Simulation summary

Within hybrid DFT (HSE06), interstitial C in 2H-MoSe2 (space group P63/mmc) (with the pure elements as reservoirs) (remark: a lower state may be missing; not checked against measurements) is found to have a formation energy with Fermi level in mid gap of 3.78 eV, a most stable charge with Fermi level in mid gap of 0.00 e, a formation energy with Fermi level at valence band top (charge 0) of 3.78 eV, a formation energy with Fermi level at valence band top (charge -1) of 4.62 eV and a formation energy with Fermi level at valence band top (charge -2) of 5.71 eV.
Chlorine in an interstitial position in 2H-moly disulfide (space group P63/mmc) (using elemental reference phases for the atomic chemical potentials) was studied in hybrid DFT (HSE06) (remark: a lower state may be missing; not checked against measurements), where its formation energy with Fermi level in mid gap equals 2.83 eV, its most stable charge with Fermi level in mid gap equals -1 e, its formation energy with Fermi level at valence band top (charge +1) equals 2.56 eV and its formation energy with Fermi level at valence band top (charge -1) equals 3.55 eV.